Computed values

* rhombohedral BaV(SO4)2 [R-3]: r2SCAN+U shifted to the HSE06 gap no(589 nm) 1.72, index of refraction along c at a wavelength of 589 nm 1.69
* tetragonal MnPd4 [I4/m]: r2SCAN plasma frequency 3.12 eV, rms electron group velocity at EF 2.31 ×10⁵ m/s, ρλ 15.7 ×10⁻¹⁶ Ω m², smallest intraband plasma frequency 3.06 eV, largest principal plasma frequency 3.15 eV, ρ × λ (best axis) 15.5 ×10⁻¹⁶ Ω m²
* monoclinic Ba2SrAl2Sb4 [C2/m]: r2SCAN + SOC SOC-induced valence-band spin splitting 0.00 meV, valence-band spin-splitting coefficient α 0.00 eV Å, conduction-band spin splitting Δc 0.00 meV, spin-splitting coefficient α for conduction electrons 0.00 eV Å
* MnPt3 [I4/mmm]: r2SCAN plasma frequency 4.10 eV, rms electron group velocity at EF 3.00 ×10⁵ m/s, ρλ 10.2 ×10⁻¹⁶ Ω m², smallest intraband plasma frequency 3.57 eV, largest principal plasma frequency 4.35 eV, ρ × λ (best axis) 9.17 ×10⁻¹⁶ Ω m²
* orthorhombic Na3TlAs2 [Ibam]: r2SCAN+rVV10 centroid of the occupied As 4p PDOS (E_VBM = 0) -1.06 eV
* Y5Sc2 [C2/c]: r2SCAN magnetic polarization J 0.25 T, spin polarization at the Fermi level -3 %
* monoclinic Mo2Rh3Ir3 [Pm]: r2SCAN L* (CIELAB colour) 84, colour parameter a* 0.00, CIELAB b* -2, colour coordinate C* (CIELAB) 2
* Sr3US7 [Imm2]: r2SCAN+rVV10 formation energy from the elements -1.85 eV per atom
* tetragonal NaSbBr2F4 [P4_2/m]: r2SCAN shifted to the HSE06 gap no(589 nm) 1.68, index of refraction along c at a wavelength of 589 nm 1.54
* tetragonal CaNiAl5 [P4/mmm]: r2SCAN Ni NQCC (absolute value) 2.90 MHz, highest NQR transition frequency for Ni 1.45 MHz
* orthorhombic YPt2Zn3 [Immm]: r2SCAN interband contribution to ε2 at 3 eV 11, interband contribution to ε2 at 5 eV 5.9
* tetragonal K2MgCdAs2 [P-4m2]: r2SCAN + SOC SOC-induced valence-band spin splitting 0.00 meV, conduction-band spin splitting Δc 0.00 meV